GGA-PBEsol run on copper indium sulfide (Cu3InS6) (Cmmm, #65) finished: formation energy from the elements = -0.10 eV atom⁻¹
GGA-PBEsol run on Ni-Cu-Sn compound Ni2CuSn (Pmmn, #59) finished: formation energy from the elements = -0.19 eV atom⁻¹